Simulation summary

formula	space group	case	theory	remark	result
KSr4(BO3)3	Ama2	holes	r2SCAN+SOC	The holes are so heavy that they may hop rather than move in bands, which the calculation assumes	thermopower S with 1e+18 carriers/cm³ at 900 K 780 μV/K; thermopower S with 1e+19 carriers/cm³ at 900 K 582 μV/K; thermopower S with 1e+20 carriers/cm³ at 900 K 383 μV/K; thermopower S with 1e+21 carriers/cm³ at 900 K 181 μV/K
AuGeAs	C2, no. 5	valence-band holes	HSE06+SOC	-	thermopower S with 1e+18 carriers/cm³ at 900 K 72 μV/K; thermopower S with 1e+19 carriers/cm³ at 900 K 318 μV/K; thermopower S with 1e+20 carriers/cm³ at 900 K 244 μV/K; thermopower S with 1e+21 carriers/cm³ at 900 K 109 μV/K
wurtzite AlSb	-	valence-band holes	r2SCAN+SOC	The undoped crystal's own electrons and holes change the coefficient by 10 μV/K or more up to 10¹⁸ per cm³ at 900 K, and the second set's often at heavier doping and lower temperature too. Those values hang on the gap, and on giving electrons and holes the same relaxation time. r2SCAN usually makes a gap too narrow. HSE06 gives these bands a gap of 1.42 eV	thermopower S with 1e+18 carriers/cm³ at 900 K 560 μV/K; thermopower S with 1e+19 carriers/cm³ at 900 K 376 μV/K; thermopower S with 1e+20 carriers/cm³ at 900 K 199 μV/K; thermopower S with 1e+21 carriers/cm³ at 900 K 72 μV/K
ordered Mg0.25Zn0.75F2	Cm, no. 8	electron transport	HSE06+SOC	-	thermopower S with 1e+18 carriers/cm³ at 900 K -553 μV/K; thermopower S with 1e+19 carriers/cm³ at 900 K -356 μV/K; thermopower S with 1e+20 carriers/cm³ at 900 K -171 μV/K
CaRhF5	C2/c, no. 15	valence-band holes	r2SCAN+SOC	The undoped crystal's own electrons and holes change the coefficient by 10 μV/K or more up to 10¹⁹ per cm³ at 900 K, and the second set's often at heavier doping and lower temperature too. Those values, of which some even have their sign reversed, hang on the gap, and on giving electrons and holes the same relaxation time. r2SCAN usually makes a gap too narrow. HSE06 gives these bands a gap of 3.11 eV; The holes are so heavy that they may hop rather than move in bands, which the calculation assumes	thermopower S with 1e+18 carriers/cm³ at 900 K -391 μV/K; thermopower S with 1e+19 carriers/cm³ at 900 K 565 μV/K; thermopower S with 1e+20 carriers/cm³ at 900 K 442 μV/K; thermopower S with 1e+21 carriers/cm³ at 900 K 244 μV/K
ordered Mg0.8Cd0.2Se	P3m1, no. 156	electron transport	r2SCAN+SOC	-	thermopower S with 1e+18 carriers/cm³ at 900 K -421 μV/K; thermopower S with 1e+19 carriers/cm³ at 900 K -224 μV/K; thermopower S with 1e+20 carriers/cm³ at 900 K -59 μV/K
ordered AlSb0.5As0.5	I-42d, no. 122	electron transport	HSE06+SOC	-	thermopower S with 1e+18 carriers/cm³ at 900 K -625 μV/K; thermopower S with 1e+19 carriers/cm³ at 900 K -428 μV/K; thermopower S with 1e+20 carriers/cm³ at 900 K -238 μV/K; thermopower S with 1e+21 carriers/cm³ at 900 K -98 μV/K
C10H16Ag2I4N4	P-1	holes	r2SCAN+SOC	-	thermopower S with 1e+18 carriers/cm³ at 900 K 707 μV/K; thermopower S with 1e+19 carriers/cm³ at 900 K 509 μV/K; thermopower S with 1e+20 carriers/cm³ at 900 K 310 μV/K; thermopower S with 1e+21 carriers/cm³ at 900 K 108 μV/K
beta-AuSe	C2/m	electrons	HSE06+SOC	-	thermopower S with 1e+18 carriers/cm³ at 900 K -66 μV/K; thermopower S with 1e+19 carriers/cm³ at 900 K -93 μV/K; thermopower S with 1e+20 carriers/cm³ at 900 K -155 μV/K
Sr3Ga3Ge2SbO14	P321	holes	HSE06+SOC	The holes are so heavy that they may hop rather than move in bands, which the calculation assumes	thermopower S with 1e+18 carriers/cm³ at 900 K 847 μV/K; thermopower S with 1e+19 carriers/cm³ at 900 K 649 μV/K; thermopower S with 1e+20 carriers/cm³ at 900 K 450 μV/K; thermopower S with 1e+21 carriers/cm³ at 900 K 250 μV/K
C12H2AgBr2N4	P-1, no. 2	electron transport	r2SCAN+SOC	The undoped crystal's own electrons and holes change the coefficient by 10 μV/K or more up to 10¹⁸ per cm³ at 300 K, up to 10²⁰ at 600 K and up to 10²⁰ at 900 K, and the second set's often at heavier doping and lower temperature too. Those values, of which some even have their sign reversed, hang on the gap, and on giving electrons and holes the same relaxation time. r2SCAN usually makes a gap too narrow. HSE06 gives these bands a gap of 0.55 eV	thermopower S with 1e+18 carriers/cm³ at 900 K 62 μV/K; thermopower S with 1e+19 carriers/cm³ at 900 K 54 μV/K; thermopower S with 1e+20 carriers/cm³ at 900 K -30 μV/K; thermopower S with 1e+21 carriers/cm³ at 900 K -62 μV/K
CaZnSi3O8	P-1, no. 2	electron transport	r2SCAN+SOC	-	thermopower S with 1e+18 carriers/cm³ at 900 K -546 μV/K; thermopower S with 1e+19 carriers/cm³ at 900 K -350 μV/K; thermopower S with 1e+20 carriers/cm³ at 900 K -166 μV/K
Sr3Se2S	P-3m1, no. 164	valence-band holes	r2SCAN+SOC	-	thermopower S with 1e+18 carriers/cm³ at 900 K 666 μV/K; thermopower S with 1e+19 carriers/cm³ at 900 K 468 μV/K; thermopower S with 1e+20 carriers/cm³ at 900 K 276 μV/K; thermopower S with 1e+21 carriers/cm³ at 900 K 118 μV/K
BeSnP2	I-42d	holes	r2SCAN+SOC	-	thermopower S with 1e+18 carriers/cm³ at 900 K 653 μV/K; thermopower S with 1e+19 carriers/cm³ at 900 K 461 μV/K; thermopower S with 1e+20 carriers/cm³ at 900 K 271 μV/K; thermopower S with 1e+21 carriers/cm³ at 900 K 111 μV/K
YbZnPb	P63mc, no. 186	electron transport	r2SCAN+SOC	The undoped crystal's own electrons and holes change the coefficient by 10 μV/K or more up to 10²¹ per cm³ at 300 K, up to 10²¹ at 600 K and up to 10²¹ at 900 K, and the second set's often at heavier doping and lower temperature too. Those values hang on the overlap, and on giving electrons and holes the same relaxation time. r2SCAN can close a real gap	thermopower S with 1e+18 carriers/cm³ at 900 K -69 μV/K; thermopower S with 1e+19 carriers/cm³ at 900 K -69 μV/K; thermopower S with 1e+20 carriers/cm³ at 900 K -69 μV/K; thermopower S with 1e+21 carriers/cm³ at 900 K -63 μV/K
Ge3As2P	C2/m, no. 12	valence-band holes	HSE06+SOC	-	thermopower S with 1e+18 carriers/cm³ at 900 K 515 μV/K; thermopower S with 1e+19 carriers/cm³ at 900 K 391 μV/K; thermopower S with 1e+20 carriers/cm³ at 900 K 197 μV/K; thermopower S with 1e+21 carriers/cm³ at 900 K 46 μV/K
Ga2SiTe	I-42d, no. 122	valence-band holes	HSE06+SOC	-	thermopower S with 1e+18 carriers/cm³ at 900 K 599 μV/K; thermopower S with 1e+19 carriers/cm³ at 900 K 405 μV/K; thermopower S with 1e+20 carriers/cm³ at 900 K 224 μV/K; thermopower S with 1e+21 carriers/cm³ at 900 K 97 μV/K
KHSeO3	P-1, no. 2	electron transport	r2SCAN+SOC	-	thermopower S with 1e+18 carriers/cm³ at 900 K -757 μV/K; thermopower S with 1e+19 carriers/cm³ at 900 K -559 μV/K; thermopower S with 1e+20 carriers/cm³ at 900 K -361 μV/K; thermopower S with 1e+21 carriers/cm³ at 900 K -172 μV/K
Sr8Cu3In4N5	Immm, no. 71	valence-band holes	r2SCAN+SOC	The undoped crystal's own electrons and holes change the coefficient by 10 μV/K or more up to 10²⁰ per cm³ at 300 K, up to 10²⁰ at 600 K and up to 10²¹ at 900 K, and the second set's often at heavier doping and lower temperature too. Those values, of which some even have their sign reversed, hang on the overlap, and on giving electrons and holes the same relaxation time. r2SCAN can close a real gap	thermopower S with 1e+18 carriers/cm³ at 900 K 9 μV/K; thermopower S with 1e+19 carriers/cm³ at 900 K 9 μV/K; thermopower S with 1e+20 carriers/cm³ at 900 K 11 μV/K; thermopower S with 1e+21 carriers/cm³ at 900 K 26 μV/K
Li2VO2(PO4)	Pna21, no. 33	valence-band holes	HSE06+SOC	The holes are so heavy that they may hop rather than move in bands, which the calculation assumes	thermopower S with 1e+18 carriers/cm³ at 900 K 850 μV/K; thermopower S with 1e+19 carriers/cm³ at 900 K 652 μV/K; thermopower S with 1e+20 carriers/cm³ at 900 K 453 μV/K; thermopower S with 1e+21 carriers/cm³ at 900 K 256 μV/K
EuGe2-type CaSi2	P-3m1	holes	r2SCAN+SOC	The undoped crystal's own electrons and holes change the coefficient by 10 μV/K or more up to 10²¹ per cm³ at 300 K, up to 10²¹ at 600 K and up to 10²¹ at 900 K, and the second set's often at heavier doping and lower temperature too. Those values, of which some even have their sign reversed, hang on the overlap, and on giving electrons and holes the same relaxation time. r2SCAN can close a real gap	thermopower S with 1e+18 carriers/cm³ at 900 K -31 μV/K; thermopower S with 1e+19 carriers/cm³ at 900 K -31 μV/K; thermopower S with 1e+20 carriers/cm³ at 900 K -31 μV/K; thermopower S with 1e+21 carriers/cm³ at 900 K -23 μV/K
LiNO3	R-3c, no. 167	valence-band holes	r2SCAN+SOC	-	thermopower S with 1e+18 carriers/cm³ at 900 K 914 μV/K; thermopower S with 1e+19 carriers/cm³ at 900 K 716 μV/K; thermopower S with 1e+20 carriers/cm³ at 900 K 517 μV/K; thermopower S with 1e+21 carriers/cm³ at 900 K 318 μV/K
Ba7Bi4O	C2/m, no. 12	valence-band holes	r2SCAN+SOC	The undoped crystal's own electrons and holes change the coefficient by 10 μV/K or more up to 10¹⁸ per cm³ at 600 K and up to 10¹⁹ at 900 K, and the second set's often at heavier doping and lower temperature too. Those values, of which some even have their sign reversed, hang on the gap, and on giving electrons and holes the same relaxation time. r2SCAN usually makes a gap too narrow. HSE06 gives these bands a gap of 1.09 eV	thermopower S with 1e+18 carriers/cm³ at 900 K -288 μV/K; thermopower S with 1e+19 carriers/cm³ at 900 K 394 μV/K; thermopower S with 1e+20 carriers/cm³ at 900 K 325 μV/K; thermopower S with 1e+21 carriers/cm³ at 900 K 126 μV/K
YGaTe3	Ama2, no. 40	electron transport	r2SCAN+SOC	The undoped crystal's own electrons and holes change the coefficient by 10 μV/K or more up to 10¹⁸ per cm³ at 600 K and up to 10¹⁹ at 900 K, and the second set's often at heavier doping and lower temperature too. Those values hang on the gap, and on giving electrons and holes the same relaxation time. r2SCAN usually makes a gap too narrow. HSE06 gives these bands a gap of 0.84 eV	thermopower S with 1e+18 carriers/cm³ at 900 K -194 μV/K; thermopower S with 1e+19 carriers/cm³ at 900 K -322 μV/K; thermopower S with 1e+20 carriers/cm³ at 900 K -182 μV/K; thermopower S with 1e+21 carriers/cm³ at 900 K -81 μV/K
YInS2	R3m, no. 160	electron transport	r2SCAN+SOC	The undoped crystal's own electrons and holes change the coefficient by 10 μV/K or more up to 10¹⁸ per cm³ at 900 K, and the second set's often at heavier doping and lower temperature too. Those values hang on the gap, and on giving electrons and holes the same relaxation time. r2SCAN usually makes a gap too narrow. HSE06 gives these bands a gap of 1.46 eV	thermopower S with 1e+18 carriers/cm³ at 900 K -711 μV/K; thermopower S with 1e+19 carriers/cm³ at 900 K -556 μV/K; thermopower S with 1e+20 carriers/cm³ at 900 K -360 μV/K; thermopower S with 1e+21 carriers/cm³ at 900 K -179 μV/K
C10H16O10Zn	P-1	electrons	r2SCAN+SOC	-	thermopower S with 1e+18 carriers/cm³ at 900 K -732 μV/K; thermopower S with 1e+19 carriers/cm³ at 900 K -533 μV/K; thermopower S with 1e+20 carriers/cm³ at 900 K -334 μV/K; thermopower S with 1e+21 carriers/cm³ at 900 K -130 μV/K
TeOF2	P21	holes	HSE06+SOC	-	thermopower S with 1e+18 carriers/cm³ at 900 K 762 μV/K; thermopower S with 1e+19 carriers/cm³ at 900 K 564 μV/K; thermopower S with 1e+20 carriers/cm³ at 900 K 366 μV/K; thermopower S with 1e+21 carriers/cm³ at 900 K 174 μV/K
CsSbClF3	I-42m, no. 121	valence-band holes	r2SCAN+SOC	-	thermopower S with 1e+18 carriers/cm³ at 900 K 694 μV/K; thermopower S with 1e+19 carriers/cm³ at 900 K 495 μV/K; thermopower S with 1e+20 carriers/cm³ at 900 K 296 μV/K; thermopower S with 1e+21 carriers/cm³ at 900 K 80 μV/K
GaH2P3O10·2H2O	P2/c	electrons	r2SCAN+SOC	-	thermopower S with 1e+18 carriers/cm³ at 900 K -550 μV/K; thermopower S with 1e+19 carriers/cm³ at 900 K -354 μV/K; thermopower S with 1e+20 carriers/cm³ at 900 K -169 μV/K
LaAuO3	Pbcm, no. 57	electron transport	HSE06+SOC	-	thermopower S with 1e+18 carriers/cm³ at 900 K -797 μV/K; thermopower S with 1e+19 carriers/cm³ at 900 K -599 μV/K; thermopower S with 1e+20 carriers/cm³ at 900 K -401 μV/K; thermopower S with 1e+21 carriers/cm³ at 900 K -211 μV/K
gamma-Sr2GeSe4	-	electron transport	HSE06+SOC	-	thermopower S with 1e+18 carriers/cm³ at 900 K -536 μV/K; thermopower S with 1e+19 carriers/cm³ at 900 K -339 μV/K; thermopower S with 1e+20 carriers/cm³ at 900 K -158 μV/K; thermopower S with 1e+21 carriers/cm³ at 900 K -40 μV/K
BaAu2Se2	I41/amd, no. 141	valence-band holes	HSE06+SOC	-	thermopower S with 1e+18 carriers/cm³ at 900 K 694 μV/K; thermopower S with 1e+19 carriers/cm³ at 900 K 496 μV/K; thermopower S with 1e+20 carriers/cm³ at 900 K 300 μV/K; thermopower S with 1e+21 carriers/cm³ at 900 K 117 μV/K